DFT results

Task: estimate the LDA result for the (101) surface of Tl2SeCl2Br4 (I4/m) (5.8 Å film).
Answer: valence band maximum below the vacuum level 6.74 eV

Q: What does optB88-vdW give for a (100) slab of BaI4 (barium iodide) (P-1) (film thickness 23.0 Å)?
A: The valence band maximum below the vacuum level is 5.88 eV.

Task: estimate the PBEsol result for a (110) slab of K2NiO2 (potassium nickel oxide) (I4/mmm) (film thickness 5.5 Å).
Answer: valence band maximum below the vacuum level 3.97 eV

Q: What does rVV10 give for a free-standing 2D crystal of PtTeCl2 (P-1) (4 monolayers)?
A: The valence band maximum below the vacuum level is 7.01 eV.

Q: What does LDA give for a free-standing 2D crystal of Bi4Sb2Se4Te5 (Cm) (1 layer thick) (remark: doubtful)?
A: The valence band maximum below the vacuum level is 5.33 eV.

Task: estimate the vdW-DF-cx result for Mg2SnSiP4(100) (I-4) (film thickness 14.5 Å).
Answer: valence band maximum below the vacuum level 4.99 eV

Q: What does HSE06@PBE give for Pb3SSe2(11-20) (P-3m1) (film thickness 8.5 Å)?
A: The valence band maximum below the vacuum level is 5.02 eV.

Q: What does HISS give for the (100) surface of ScAsS (P4/nmm) (10.9 Å film)?
A: The valence band maximum below the vacuum level is 5.32 eV.

Task: estimate the LDA result for a (001) slab of La2GaN3 (lanthanum gallium nitride) (C2/c) (film thickness 5.9 Å).
Answer: valence band maximum below the vacuum level 4.10 eV

Q: What does PBEsol give for In3Al2P4As(100) (C2) (film thickness 13.6 Å)?
A: The valence band maximum below the vacuum level is 4.58 eV.

Q: What does r²SCAN give for a (101) slab of NaTlO2 (sodium thallium oxide) (I41/amd) (film thickness 4.3 Å)?
A: The valence band maximum below the vacuum level is 4.92 eV.

Q: What does HISS+SOC give for the (11-20) surface of InAlAsSb (P3m1) (6.5 Å film)?
A: The valence band maximum below the vacuum level is 5.61 eV.